DFT results

## ordered Y3Sc0.5Ga0.5N4 (space group C2/m)
PET-OMAD-S (machine-learned potential) results
V/N: 13.3 Å³ per atom

## ordered Mg0.75Zn0.25S0.5Se0.5 (space group I4/mmm)
PBE results
unit cell dimension a: 5.327 angstrom
c: 10.73 angstrom
crystallographic density Dx: 3.929 g/cc
average nearest-neighbour interatomic distance: 2.660 angstrom
shortest center-to-vertex distance in the Se coordination polyhedron: 2.664 angstrom
longest Se–X distance (X = first-shell neighbor): 2.683 angstrom

## GaAl3O6 (space group R3), +2.4% biaxial strain in the (0001) plane, other dimensions held
SevenNet-l3i5 (machine-learned potential) results
total energy per atom referenced to zero strain: 17.65 meV per atom
average in-plane normal stress (+ tensile, − compressive): 12.39 GPa

## WO3 (space group Cmcm)
PBE results
remark: doubtful
harmonic mean of the directional hole effective masses: 1.649 m_e